DFT results

silicon (111) surface, initially bare with a (2×2) adatom and rest-atom structure, with 15.6 × 10¹⁴ H atoms/cm² adsorbed, in-plane supercell area: 1.53 nm2 by HSE06//r2SCAN+rVV10 (remark: a rebuilt layer, which a real surface needn't reach; r2SCAN+rVV10 missed its lab check on level shifts) -> ΔV_vac relative to the unmodified surface, referenced to the bulk-like potential in the slab interior -0.11 eV